Compound	Space group	Case	Functional	WF [eV]
TiNbGe2Si2	C2	(100) surface, 4.3 Å film	PBE	4.33
hexagonal Ta2NbN3 (tantalum niobium nitride)	P-62m	(10-10)-oriented surface, 13.5 Å film	PBEsol	4.68